According to HSE, a (010) slab of RbHgF2Br (P21/m) (7.3 Å thick film) has a calculated E_gap of 3.98 eV.
At the HSEsol level, Sc3GaO (P63/mmc) shows a calculated E_gap of 0.00 eV.
At the vdW-DF3-opt1 level, a (010) slab of In8GaBi2 (Immm) (8.0 Å thick film) shows a calculated E_gap of 0.00 eV.
According to GGA-PBEsol, a (010) slab of Mg2Zn2S3Te (Cm) (6.0 Å thick film) has a calculated E_gap of 2.41 eV.
At the r²SCAN level, KRb3Na2Ir2Br12 (Cm) shows a calculated E_gap of 2.09 eV.
At the PBEsol+DMFT level, a sheet of TiCl2 (C2/m) (1 layer) shows a calculated E_gap of 0.26 eV.
According to GGA-PBEsol, the (111) surface of Ca8Rh (Fm-3m) (19.1 Å film) has a calculated E_gap of 0.00 eV.
At the GW (G₀W₀@HSE06) level, AgCuIn2Te4 (I-42m) shows a calculated E_gap of 0.64 eV.
At the r²SCAN+D3(BJ)-ATM level, a sheet of MoVS3Se (Pm) (1 layer) shows a calculated E_gap of 0.00 eV.
According to OFR2, YSc2CuAl3Ge2 (Amm2) has a calculated E_gap of 0.00 eV.
At the GGA-PBEsol level, a (010) slab of Mg2Ga2Al3 (C2/m) (10.1 Å thick film) shows a calculated E_gap of 0.00 eV.
At the r²SCAN level, a (110) slab of PtAuAgZn (P4mm) (6.1 Å thick film) shows a calculated E_gap of 0.00 eV.